First-principles data

With DFT (PBEsol), we obtain for Ti₄C₃N (R3̄m, #166) a ΔEf of -1.20 eV per atom. Calculations on SrSeS (Cc, #9) with DFT-LDA (remark: without LO-TO splitting) yield a maximum zone-center phonon frequency (no LO-TO splitting) of 321 cm-1. With vdW-DF-cx, we obtain for WSSe (P-6m2) (remark: doubtful: it includes the strain energy of another functional's geometry) a ΔEf of -0.76 eV per atom. With PET-MAD-S 1.6 (machine-learned potential), we obtain for LiCuHBr (P3m1) (remark: without LO-TO splitting) a maximum zone-center phonon frequency (no LO-TO splitting) of 1006 cm-1. With DFT (PBE), we obtain for Ga₂Al₂Sb₃As (C2, #5) a cell volume per atom of 28.4 Å3/atom. With SCAN, we obtain for CsFe₂SiAs (I4mm, #107) (opposite spins on successive (001) layers) a magnetic moment per atom of 0.00 μ_B/atom. With DFT (PBEsol), we obtain for Sr₂MnTeO₆ (I4/m, #87) a cell volume per atom of 12.8 Å3/atom. With HSE06@PBE, we obtain for BaAl₂HfO₆ (Imm2, #44) a calculated Eg^dir of 5.700 eV.